Task: estimate the DFT (PBE) result for a (110)-oriented surface of PtNiSi₂ (P4mm, No. 99) (6.9-Å-thick slab) (remark: doubtful: it includes the strain energy of another functional's geometry).
Answer: surface formation energy 0.83 J m⁻²

Task: estimate the DFT (r2SCAN) result for a (0001)-oriented surface of D019 Ti₃Ga (P6₃/mmc, No. 194) (20.7-Å-thick slab).
Answer: mean nearest-neighbour distance 2.783 Å, vertical distance between the film's topmost and bottommost nuclei 18.45 Å and minimum interatomic distance 2.772 Å

Task: estimate the DFT (PBEsol) result for the (11-20) surface of ZnSiN2 (R3m) (6.1 Å film).
Answer: ionisation energy 5.70 eV

Q: What does DFT (LDA) give for neutral V_{Te} (next to 3 Cd and 1 Mn) in CdMnTe₂ (Cm, No. 8) (cell size N_atoms = 32)?
A: The net spin magnetic moment per cell is 0.000 μB and the maximum local spin moment is 4.538 μB.

Q: What does DFT (PBE) give for the (101) surface of phi-AgIn2 (I4/mcm) (13.4 Å film)?
A: The mean nearest-neighbour distance is 2.923 Å, the vertical distance between the film's topmost and bottommost nuclei is 11.97 Å and the minimum interatomic distance is 2.840 Å.

Q: What does DFT (PBEsol) give for ordered Sn₀.₂₅Ge₀.₇₅Te (R3m, No. 160)?
A: The heat of formation is -0.12 eV per atom.

Q: What does SevenNet-0 (machine-learned potential) give for neutral Hᵢ in ordered In₀.₇₅Ga₀.₂₅Se (P3m1, No. 156) (pure-element reservoirs, 32-atom supercell) (remark: doubtful: it includes the strain energy of another functional's geometry)?
A: The defect formation enthalpy ΔH_f is 0.71 eV.

Task: estimate the GLLB-SC result for a freestanding sheet of GeBiSbTe₄ (R3m, No. 160) (thickness 1 layer).
Answer: calculated band gap 0.58 eV
Experiment gives bulk GeBiSbTe4 (trigonal, R-3m) a band gap of 0.2 eV.